Calculated properties

NbZrHf₂O₈ [P-4m2], -1.5% uniaxial strain along [110] / DFT (r2SCAN) (remark: doubtful: the average over energy may be far from the value at the Fermi level itself, and can even change the other way) / density of states within about 0.4 eV of the Fermi energy: 0.259 states/eV per atom
Hg4TeO7 [F-43m] / DFT (LDA) / density of states within about 0.4 eV of the Fermi energy: 0.281 states/eV per atom